Calculations on Ag2HgGeTe3Se (Cm) with derived from HSE06, and from the study of doping limits (r²SCAN+rVV10, against HSE06's band edges) yield an energy difference between the n-type and p-type doping limits of 0.39 eV.
With derived from HSE06, and from the study of doping limits (r²SCAN, against HSE06's band edges), we obtain for Li4Sn3S8 (R-3m) an energy difference between the n-type and p-type doping limits of 0.75 eV.